DFT results

1. CaYAsS (P4/mmm): rev-vdW-DF2 E_form -1.94 eV/atom
2. NaSbSTe (Pmm2): PBE E_form -0.43 eV/atom
3. Ti2Ni2InP (R3m): PBE E_form -0.54 eV/atom
4. IrCu2Ni (P3m1): PBEsol (remark: doubtful: it includes the strain energy of another functional's geometry) E_form 0.12 eV/atom
5. Li2SbAsO6 (R-3), R-3 order with 0% unlike pairs: SevenNet-l3i5 (machine-learned potential) E_form -1.60 eV/atom
6. Co5Pd (Amm2): PBEsol E_form 0.05 eV/atom
7. Ca2TiSnO6 (P4/mmm): PBEsol E_form -2.69 eV/atom
8. IrCo2Ni (P-6m2): WC (remark: doubtful: it includes the strain energy of another functional's geometry) E_form 0.08 eV/atom
9. In2GaP3 (P3m1): MS2 (remark: doubtful: it includes the strain energy of another functional's geometry) E_form -0.27 eV/atom
10. Sr2HfPbO6 (Fm-3m): revTPSS (remark: doubtful: it includes the strain energy of another functional's geometry) E_form -2.52 eV/atom
11. LiBiZr2O6 (P4/mmm): r2SCAN E_form -2.62 eV/atom
12. B2Al4NAs5 (P3m1): PBEsol E_form 0.15 eV/atom
13. CoFeNi6 (Cmmm): PBEsol E_form -0.03 eV/atom
14. Ba2LaAsO6 (Fm-3m): r2SCAN (remark: doubtful: it includes the strain energy of another functional's geometry) E_form -2.80 eV/atom
15. CaPbTi2O6 (P4/mmm): PW91 (remark: doubtful: it includes the strain energy of another functional's geometry) E_form -2.71 eV/atom
16. Hf2SnO6 (Immm): PBEsol E_form -2.91 eV/atom
17. W2SSe3, free-standing 2D crystal: PET-OMAD-S (machine-learned potential) E_form -0.66 eV/atom
18. W2F5 (C2/c): LDA E_form -1.65 eV/atom
19. Ba2Ag2PSb (P-6m2): PBEsol E_form -0.76 eV/atom
20. CaFeSi2O6 (C2/c), spins ferromagnetic: r2SCAN (remark: doubtful: it includes the strain energy of another functional's geometry) E_form -2.83 eV/atom; vs experimental value: CaFeSi2O6 (hedenbergite, C2/c): formation enthalpy = -2844.2 kJ/mol, or -2.9478 eV/atom (298 K)
21. Hg5STe4 (R3m): PBEsol E_form -0.13 eV/atom
22. Pt6HgSn (R-3m): SevenNet-l3i5 (machine-learned potential) E_form -0.10 eV/atom
23. InScO3 (R3m): RPBE (remark: doubtful: it includes the strain energy of another functional's geometry) E_form -1.90 eV/atom
24. C15 NaPt2: optB88-vdW E_form -0.42 eV/atom
25. CoPt3Ni2 (P2/m): r2SCAN (remark: doubtful: it includes the strain energy of another functional's geometry) E_form -0.14 eV/atom
26. GaAlN2 (Cm): LDA E_form -1.29 eV/atom
27. 2H-SiC (P63mc): r2SCAN E_form -0.35 eV/atom; vs experimental value: SiC (3C, F-43m): formation enthalpy = -66.9 kJ/mol (300 K)
28. Mn2SeTe (R3m), ferromagnetically ordered: PBEsol E_form 0.01 eV/atom
29. HfMoN2 (P-3m1): PBEsol E_form -1.14 eV/atom
30. KNi2In9 (P6/mmm): PBE E_form -0.13 eV/atom
31. V4GeSn3 (P2/m): PET-OMat-S (machine-learned potential) E_form 0.26 eV/atom
32. NiRu (R-3m): PBEsol E_form 0.17 eV/atom